Pd3Cu2Zn4 (C2/m) / r2SCAN / lightness in the CIE L*a*b* color space 84 / redness (a*) 3 / CIELAB b* 13 / CIELAB chroma 13
VNi9Ga2 (P4/mmm) / r2SCAN / lightness in the CIE L*a*b* color space 86 / redness (a*) -1 / CIELAB b* 3 / CIELAB chroma 3